Crystal & Space group & Theory & Remark & Mixing energy relative to PbO and SrO in the P4/nmm structure [meV per atom] \\
\hline
O2PbSr & P4mm, #99 & SCAN & doubtful: it includes the strain energy of another functional's geometry & -9.743 \\